Simulation summary

compound	symmetry	functional	result
Rb₂GdErS₄	P3̄m1	r²SCAN+rVV10	electron density of states mass 1.2 m_e; effective density of conduction states at 300 K 3.2e+19 per cm³; distance to the next conduction band of its spin 0.04 eV; hole mass 1.1 m_e; hole density of states mass 3.6 m_e; effective density of valence states at 300 K 1.7e+20 per cm³
Ca₂CuZn	R3m	r²SCAN+rVV10	permittivity at 633 nm (ε1) -11; permittivity at 633 nm (ε2) 5.2